DFT results

When the Ga-S pair (Ga_As–S_As) in gallium monoarsenide (charge +1, spin 1, about Cs symmetry, nucleus: As with 4 Ga at 2.45 to 2.49 Å, 3.94 Å from the atom with the most spin, mean of 2 alike) is calculated with r2SCAN on HSE06 geometries (remark: the ground state is unsure; the isotropic part lacks core polarization; in a test radical the isotropic part was over 25% off the all-electron value), the isotropic hyperfine coupling to arsenic-75 is 26.1 MHz and the ⁷⁵As anisotropic HFCC (A∥ − A_iso)/2 is 12.3 MHz.